| compound | symmetry | system | method | remark | result |
|---|---|---|---|---|---|
| C₂NiTi₄ | Cmcm, #63 | manganese-on-nickel substitution, 1-in-6 replacement | DFT (LDA) | doubtful: it includes the strain energy of another functional's geometry | ΔE_sub 1.0 eV |
| Mn3Au4 | I4/mmm | (110) surface, 7.0 Å film | DFT-PBEsol | not the ground state | surface energy σ 1.2 J m-2 |
| Mg₅Sn₂ | Ibam, #72 | (110)-oriented surface, 13.1 Å thick | DFT-PBEsol | - | N(E) within ~0.2 eV of EF 0.359 states/eV per atom |
| Zr2Pt2AlBi | Fdd2 | Au substituting for Pt, 1 in 8 | DFT (r2SCAN) | - | unit-cell parameter a 9.024 Å; b-axis length 9.031 Å; cell parameter along the c axis 12.73 Å; average of the 8 shortest interatomic distances from the doping site 2.802 Å; volume change per atom 0.773 % |
| MgScCu2 | Fm-3m | Cd substituting for Mg, 1 in 8 | SOGGA | - | N(E) within ~0.4 eV of EF 0.622 states/eV per atom |
| Pd₂Sn₃Y₃ | P-62m, #189 | (10-10)-oriented surface, 19.6 Å thick | optB88-vdW | doubtful | N(E) within ~0.2 eV of EF 0.612 states/eV per atom |
| GaHf₂Nb | P4/mmm, #123 | (110)-oriented surface, 4.9 Å thick | hybrid DFT (HSE06) | - | N(E) within ~0.2 eV of EF 0.855 states/eV per atom |
| NbS₃SeW | P3m1, #156 | - | rVV10 | - | stiffness matrix element C33 62.41 GPa; stiffness matrix element C44 8.50 GPa; Hill-averaged Poisson ratio 0.285 |
| B₄PbS₁₂SnSr₂ | P-1, #2 | - | SevenNet-l3i5+D3(BJ) (machine-learned potential) | - | shear sound speed (polycrystalline) 1.905 km/s; Debye characteristic temperature from elastic data 225.7 K |
| AlAs₇Ga₂In₄ | Cm, #8 | neutral vacancy on the arsenic sublattice (site 1 of 7), 42-site supercell, all Δμ = 0 relative to the elemental phases | hybrid DFT (HSE06) | doubtful: it includes the strain energy of another functional's geometry | defect formation enthalpy ΔHf 2.9 eV |
| Ba4In2Te3Se5 | P1 | - | DFT (r2SCAN) | - | N(E) within ~0.4 eV of EF 0.073 states/eV per atom |
| CrNiO₄Zn | Imma, #74 | - | DFT (r2SCAN) | - | N(E) within ~0.4 eV of EF 0.350 states/eV per atom; spin polarization P close to the Fermi level 99.80 %; maximum atom-resolved spin moment 2.321 μB |
| HfZr2MoN4 | P3m1 | neutral Hf vacancy, 32-atom cell | DFT-PBEsol | - | N(E) within ~0.4 eV of EF 0.423 states/eV per atom |
| AlNi₂Pt₃ | Cmmm, #65 | - | hybrid DFT (HSE06) | doubtful: the cells may be in different spin or electronic states, so their differences needn't come from the stated change | maximum atom-resolved spin moment 1.307 μB |
| HOSeY | P2₁/m, #11 | (010)-oriented surface, 9.9 Å thick | MACE-MPA-0 (machine-learned potential) | - | surface energy σ 0.6 J m-2 |
| CaCu₂O₃ | Pmmn, #59 | - | r2SCAN+rVV10 | - | N(E) within ~0.4 eV of EF 0.274 states/eV per atom |